Calculated properties

## HfZrMoZn [P4mm], (110) surface, 4.8 Å film
PBEsol results
work function: 4.20 eV